At the optB86b-vdW level, FeGe(OH)₆ (P1, no. 1) shows a net magnetization of 0.29 Bohr magnetons per atom.